First-principles data

We ran DFT (PBEsol) on the band of the C-C stretch of CH bonded to two C (mixed with the bend of CH bonded to two C; the 3rd highest in wavenumber of 4 such; one mode per cell) at the reacting site after the step Si-H* + SiPh(OMe)3 → Si-SiPh(OMe)2* + MeOH on hydrogen-terminated silicon (100)-(2×1) with one hydrogen atom at each end of every dimer (simulation cell of 1.2 nm²) (remark: the product may have lower forms) and found that its average bond length for the stretching mode is 1.401 Å.
When C on Al's site next to Ca on Al's site in alpha-Al2O3 (R-3c) (charge -1, spin 1/2, about C1 symmetry) is calculated with hybrid DFT (HSE06), the spin population summed over all Al atoms is 0.03 electrons, the spin population summed over all C atoms is 0.70 electrons, the spin population summed over all Ca atoms is 0.00 electrons and the spin population summed over all O atoms is 0.27 electrons.
We ran hybrid DFT (HSE06) on the Mn interstitial (Mn_i) in normal spinel magnesium aluminate (remark: a lower state may be missing; this method missed its lab check on levels) and found that its zero-phonon line for electron capture in charge state +3 is 5.22 eV, its Franck–Condon shift for electron capture at charge +3 is 1.93 eV, its mean phonon energy E_ph for capture of an electron by the +3 charge state is 76 meV, its classical energy barrier to non-radiative electron capture by the defect in charge state +3 is 1.40 eV, its PL peak position for radiative electron capture by the +3 charge state is 3.29 eV and its 300 K emission peak width (FWHM) for capture of a CBM electron by the +3 charge state is 0.95 eV.
When an O atom (bonded to 3 In and 1 Zn; 2.77 Å from the defect) at an O vacancy (charge +2; the missing O was bonded to 2 In and 2 Zn; nearest metals Zn at 2.3 Å, In at 2.3 Å, In at 2.4 Å, Zn at 2.9 Å and Zn at 3.2 Å) in amorphous In-Ga-Zn-O (In:Ga:Zn = 1:1:2) is calculated with DFT (r2SCAN) (remark: such values missed their lab check; a learned potential made the glass; includes a lasting rearrangement of the glass), the electric quadrupole coupling constant C_Q of the O-17 nucleus is 1.11 MHz and the EFG asymmetry parameter η is 0.20.